First-principles data

With DFT (PBEsol), we obtain for orthorhombic TiNbCo2Cu in Pmc2_1 a density of states within about 0.4 eV of the Fermi level of 0.862 states/eV per atom. With DFT (PBEsol), we obtain for Cd2PbO4 in Pbam a density of states within about 0.4 eV of the Fermi level of 0.322 states/eV per atom, a shear modulus (Hill average) of 38.96 GPa, a Young's modulus (Hill average) of 106.4 GPa, a Poisson's ratio (Hill average) of 0.365, a longitudinal speed of sound in a polycrystal of 4.575 km/s and a transverse speed of sound in a polycrystal of 2.110 km/s. With r2SCAN meta-GGA, we obtain for Hf5Zr3Pt2Cu2 in Cm (at 6 GPa) a density of states within about 0.4 eV of the Fermi level of 0.609 states/eV per atom. Calculations on MnIr4CuAl2 in P4/mmm with DFT (PBEsol) yield a density of states within about 0.4 eV of the Fermi level of 0.609 states/eV per atom and a largest spin moment on one atom of 2.997 μB. With DFT-LDA, we obtain for Ir6CoNi in C2/m (spins parallel) a density of states within about 0.4 eV of the Fermi level of 1.189 states/eV per atom and a largest spin moment on one atom of 0.002 μB. Calculations on G-phase MnAl12 ((001) in-plane biaxial strain of -0.75%) with vdW-DF yield a density of states within about 0.4 eV of the Fermi level of 0.286 states/eV per atom. Calculations on tetragonal YLuCr2O8 in I-4m2 (spin polarisation off) with DFT (PBEsol) yield a density of states within about 0.4 eV of the Fermi level of 0.773 states/eV per atom and an energy relative to the ferromagnetic start of 153.9 meV per Cr atom. With r2SCAN meta-GGA, we obtain for trigonal Cu6Hf2TaAs6 in P-31m ((11-20) in-plane biaxial strain of -3%) a density of states within about 0.4 eV of the Fermi level of 0.347 states/eV per atom, an energy relative to the unstrained cell of 18.05 meV/atom and a mean in-plane stress, positive in tension of -5.827 GPa. Calculations on tetragonal Ti3P in I-4 with DFT (PBEsol) yield a density of states within about 0.4 eV of the Fermi level of 0.899 states/eV per atom. With DFT-LDA, we obtain for orthorhombic WTi2IrO8 in Cmm2 (uniaxial [001] strain of -0.75%) a density of states within about 0.4 eV of the Fermi level of 0.222 states/eV per atom. With HSE06 hybrid DFT, we obtain for tetragonal MnNi2Mg3 in P4/mmm (remark: not the ground state; doubtful: it relaxed to a cell whose proportions differ from the given one's by over 8%) a density of states within about 0.4 eV of the Fermi level of 0.311 states/eV per atom, a spin polarisation near the Fermi level of 10.85 % and a largest spin moment on one atom of 4.584 μB. Calculations on Sn5Se6 in C2/m with r2SCAN meta-GGA yield a density of states within about 0.4 eV of the Fermi level of 0.381 states/eV per atom. Calculations on tetragonal SnPtNi6 in P4/mmm with AM05 yield a density of states within about 0.4 eV of the Fermi level of 1.311 states/eV per atom, a spin polarisation near the Fermi level of -25.07 % and a largest spin moment on one atom of 0.670 μB. With N12, we obtain for tetragonal Ni9AlSn2 in P4/mmm (using the Pt9AlSn2 cell parameters) a density of states within about 0.4 eV of the Fermi level of 1.409 states/eV per atom, a spin polarisation near the Fermi level of -12.27 % and a largest spin moment on one atom of 0.291 μB. Calculations on tetragonal In9SnBi2 in P4/mmm with DFT (PBEsol) yield a density of states within about 0.4 eV of the Fermi level of 0.503 states/eV per atom. With r2SCAN meta-GGA, we obtain for rhombohedral Sr3Rh7Cu2 in R-3m (at p = 10 GPa) a density of states within about 0.4 eV of the Fermi level of 0.974 states/eV per atom.